Calculated properties

Q: What does r²SCAN give for substitutional Al in α-germanium (defect charge -1, lattice constants taken from experiment) (remark: such values missed their lab check; one k-point can split like atoms by about 0.3 eV)?
A: The Ge 2p ΔBE (initial state, defective minus perfect crystal, 4-atom average at 2.4 Å from the defect center) is -0.69 eV and the Ge 2p ΔBE (initial state, defective minus perfect crystal, 11-atom average at 4.0 Å from the defect center) is -0.24 eV.